DFT results

According to r2SCAN meta-GGA, BaRuGe3 (I4mm) has a density of 7.07 g/cm³, an energy above competing phases of 120 meV/atom, a cohesive energy of 4.39 eV/atom and a states at Fermi level of 0.54 per eV per atom.

According to r2SCAN meta-GGA, Au3SbS3 (R3c) has a density of 8.37 g/cm³, an energy above competing phases of 3 meV/atom and a cohesive energy of 3.27 eV/atom.

According to r2SCAN meta-GGA, Tm2AsS (R-3m) has a density of 8.56 g/cm³ and a states at Fermi level of 0.282 per eV per atom.

At the r2SCAN meta-GGA level, Zr5PtPb2 (I4/mcm) shows a density of 9.95 g/cm³, a cohesive energy of 5.52 eV/atom and a states at Fermi level of 0.788 per eV per atom.

According to r2SCAN+rVV10, Ga3Al6Sb5As4 (Imm2) has a density of 4.55 g/cm³, an energy above competing phases of 28 meV/atom and a cohesive energy of 3.57 eV/atom.

As measured, B2O3 (amorphous) has a density of 1.8 g/cm³. As measured, B2O3 (phase not stated) has a cohesive energy of 3145.7 kJ/mol (298 K, enthalpy of atomisation at 298.15 K). At the r2SCAN meta-GGA level, B2O3 (Imm2) shows a density of 3.14 g/cm³, an energy above competing phases of 60 meV/atom and a cohesive energy of 6.66 eV/atom.

According to r2SCAN meta-GGA, ThRu2P2 (P3221) has a density of 9.25 g/cm³, an energy above competing phases of 21 meV/atom and a cohesive energy of 6.18 eV/atom.

At the revTPSS level, TiV2Mo6 (P-31m) shows a density of 8.99 g/cm³ and a states at Fermi level of 0.71 per eV per atom.

At the r2SCAN meta-GGA level, Li3CuZn2Ge2 (P-4m2) shows a density of 5.37 g/cm³, an energy above competing phases of 95 meV/atom, a cohesive energy of 2.63 eV/atom and a states at Fermi level of 0.09 per eV per atom.

At the r2SCAN meta-GGA level, CsLiS (P4/nmm) shows a density of 3.64 g/cm³, an energy above competing phases of -12 meV/atom and a cohesive energy of 3.12 eV/atom.

When Hg2SnSe4 (I-4) is measured, the density is 7.03 g/cm³ (thiogallate (defect chalcopyrite)). At the r2SCAN+rVV10 level, Hg2SnSe4 (I-4) shows a density of 7.04 g/cm³, an energy above competing phases of 12 meV/atom and a cohesive energy of 2.55 eV/atom.

According to r2SCAN+U, Cu2Ta4O11 (C2/c) (no spin) has a density of 8.16 g/cm³.

According to r2SCAN+U, double perovskite La2NiTiO6 has a density of 6.54 g/cm³ and an energy above competing phases of 25 meV/atom.

At the r2SCAN meta-GGA level, Rb3Ca2Mo2O8(AsO4) (C2/c) shows a density of 3.77 g/cm³, an energy above competing phases of 13 meV/atom and a cohesive energy of 5.14 eV/atom.

At the r2SCAN+U level, CaFe3Ti4O12 (Im-3) shows a density of 4.69 g/cm³ and an energy above competing phases of 29 meV/atom.

At the r2SCAN meta-GGA level, CuNbMoO6 (Cm) shows a density of 5.30 g/cm³, an energy above competing phases of 54 meV/atom and a cohesive energy of 5.75 eV/atom.

According to r2SCAN meta-GGA, Nb6PtAl (Pm-3) has a density of 9.34 g/cm³, an energy above competing phases of 16 meV/atom, a cohesive energy of 6.32 eV/atom and a states at Fermi level of 1.33 per eV per atom.

At the r2SCAN meta-GGA level, Mn2Fe3Al3 (Cmmm) shows a density of 5.83 g/cm³, an energy above competing phases of 43 meV/atom, a cohesive energy of 4.12 eV/atom and a states at Fermi level of 0.52 per eV per atom.

At the rev-vdW-DF2 level, ZnIn2SnAs4 (I-42m) shows a density of 5.41 g/cm³ and an energy above competing phases of 6 meV/atom.

According to r2SCAN meta-GGA, Ti4Be2C5 (P-3m1) has a density of 4.41 g/cm³, an energy above competing phases of 4 meV/atom, a cohesive energy of 6.64 eV/atom and a states at Fermi level of 0.11 per eV per atom.

At the r2SCAN+U level, LaSc7O12 (R3) (no spin) shows a density of 4.52 g/cm³.

At the r2SCAN+rVV10 level, Hf5AuBi2 (I4/mcm) shows a density of 14.52 g/cm³, an energy above competing phases of 32 meV/atom, a cohesive energy of 5.61 eV/atom and a states at Fermi level of 0.64 per eV per atom.

At the optB86b-vdW level, LiB2C2 (P-3m1) shows a density of 2.12 g/cm³, an energy above competing phases of 244 meV/atom and a states at Fermi level of 0.24 per eV per atom.

According to r2SCAN meta-GGA, SmHfZr4GeNbO16 (P2) has a density of 6.43 g/cm³ and an energy above competing phases of 120 meV/atom.